{"compound": "GaAl7N8", "space_group": "Cm", "system": "Mn on Ga's site, an ordered alloy", "method": "HSE06", "distance from the Mn atom to its nearest neighbour, N (charge +2) [Å]": 1.79, "displacement of the Mn atom from the lattice site (charge +2) [Å]": 0.02, "distance from the Mn atom to its nearest neighbour, N (charge +1) [Å]": 1.87, "displacement of the Mn atom from the lattice site (charge +1) [Å]": 0.04, "distance from the Mn atom to its nearest neighbour, N (charge 0) [Å]": 1.91, "displacement of the Mn atom from the lattice site (charge 0) [Å]": 0.02}